Simulation summary

LDA predicts that Ti3AlN4 in P-43m has a density of states N(E) averaged over approximately E$_F$ ± 0.4 eV of 0.548 states/eV per atom.

PBE gives substitutional tellurium on the selenium site (site 1 of 2) in Cd$_3$S$_2$Se in Cm (1 in 6) a calculated width of the largest electronic gap close to E$_F$ of 0.848 eV and a calculated E$_{LUMO}$ − E$_{HOMO}$ of 0.848 eV.

PBEsol gives a neutral cadmium vacancy defect (site 2 of 3) in Cd$_3$HgS$_4$ in P3m1 (32-atom cell) an average outward relaxation of the first-neighbor shell around the defect of -0.105 angstrom and a largest host-atom relaxation distance of 0.169 angstrom.

PBEsol predicts that Ba4Pt2LiAuAs4 in Imm2 has a density ρ of 7.780 g/cc, a mean NN distance of 2.804 angstrom, an a-axis lattice constant of 4.379 angstrom, a b of 18.54 angstrom, a lattice constant c of 7.587 angstrom and an average distance from Au to its 3 nearest neighbors of 2.565 angstrom.

LDA predicts that the TlInSe$_2$(101) surface in I4/mcm (5.1 Å film) has a mean NN distance of 2.693 angstrom, a slab thickness d between the centres of the outermost atoms of 2.893 angstrom and a minimum atomic pair distance r$_{min}$ of 2.570 angstrom.

PBEsol gives a neutral bismuth-on-antimony antisite defect in Li$_6$SbBi in R-3m (under -0.5% of biaxial strain in the (0001) plane ({111} on the underlying cubic axes), 32-atom cell, from the pure elements) a formation energy E$_f$ of 0.35 eV.

vdW-DF-cx predicts that a neutral Mo vacancy in C15 ZrMo2 in Fd-3m (24-atom cell) has a density of states N(E) averaged over approximately E$_F$ ± 0.4 eV of 0.884 states/eV per atom.

LAK predicts that a neutral tellurium vacancy defect (next to 1 Hg and 3 Mg) in MgHgTe$_2$ in R3m (28-atom cell) has a calculated width of the largest electronic gap close to E$_F$ of 0.952 eV and a calculated E$_{LUMO}$ − E$_{HOMO}$ of 0.952 eV.

LDA predicts that a nanosheet of WSSe in R3m (2 layers) has a cleavage energy E$_{cl}$ of 0.24 J m⁻².

PBE+D3(BJ) predicts that a neutral antimony vacancy defect (site 2 of 3) in BiSb$_3$SeTe$_5$ in Cm (30-atom cell, from the pure elements) has a formation energy E$_f$ of 2.05 eV.

r2SCAN predicts that a neutral Pb-on-Te antisite in rock-salt PbTe in Fm-3m (32-atom cell) has an average outward relaxation of the first-neighbor shell around the defect of 0.019 angstrom and a largest host-atom relaxation distance of 0.019 angstrom.

PBE0 predicts that Sc$_2$Ge$_2$SeS$_4$ in P3m1 has a calculated bandgap energy of 1.99 eV.

PBE+D3 predicts that CsKSnCl$_6$ in F-43m (remark: doubtful) has a harmonic mean of the directional hole effective masses of 1.560 m_e.

LDA predicts that CsKNaScF$_6$ in Pmmm has a ΔE$_f$ of -3.73 eV atom⁻¹.

AM05 gives a nanosheet of ZnGeO$_2$ (remark: doubtful) a conduction band minimum below the vacuum level of 2.87 eV.

PBEsol gives the Hg$_2$SeTe(11-20) surface in R3m (9.0 Å film) an E$_{surf}$ of 0.16 J m⁻².

vdW-DF-cx gives TiSi$_2$O$_6$ in C222 a calculated width of the largest electronic gap close to E$_F$ of 4.226 eV and a calculated E$_{LUMO}$ − E$_{HOMO}$ of 4.226 eV.

PBEsol predicts that a nanosheet of Mo$_3$SeS$_2$Te$_3$ has a mean NN distance of 2.505 angstrom, a distance between the outermost atomic planes of 3.803 angstrom, an a-axis lattice constant of 3.338 angstrom, a b of 17.25 angstrom, an average distance from S to its 3 nearest neighbors of 2.402 angstrom and an average distance from Se to its 3 nearest neighbors of 2.525 angstrom.

PBEsol predicts that a (111)-oriented slab of Pd (about 11 Å thick) has a density of states N(E) averaged over approximately E$_F$ ± 0.2 eV of 2.214 states/eV per atom.

HSE06@PBE predicts that Zn4TeSSe2 in Pm has a calculated bandgap energy of 1.64 eV.

LDA predicts that a neutral aluminum vacancy defect (site 2 of 3) in TiTaAl$_6$ in Cmmm (under +1.5% of biaxial strain in the (001) plane ({110} on the underlying tetragonal axes), 32-atom cell) has an average outward relaxation of the first-neighbor shell around the defect of -0.046 angstrom and a largest host-atom relaxation distance of 0.170 angstrom.

PBE gives the Si$_2$CGe(11-20) surface in P3m1 (8.6 Å film) a density of states N(E) averaged over approximately E$_F$ ± 0.2 eV of 0.169 states/eV per atom.

PBE predicts that a neutral oxygen vacancy defect (site 2 of 3) in Al$_2$O$_3$ in R3m (35-atom cell) has an average outward relaxation of the first-neighbor shell around the defect of -0.105 angstrom and a largest host-atom relaxation distance of 0.685 angstrom.

PBE predicts that a nanosheet of Si$_3$AsP$_2$ has a conduction band minimum below the vacuum level of 3.94 eV.